Computed values

amorphous gallium-zinc oxide (2:1 Ga:Zn), O atom (bonded to 2 Ga and 1 Zn; 3.21 Å from the defect) at an O vacancy (charge +2; the missing O was bonded to 2 Ga and 1 Zn; nearest metals Ga at 2.1 Å, Zn at 2.1 Å, Ga at 2.5 Å, Zn at 2.8 Å and Ga at 3.1 Å) / HSE06 on r²SCAN geometries (remark: such values missed their lab check; a learned potential made the glass; includes a lasting rearrangement of the glass) / ¹⁷O C_Q 5.41 MHz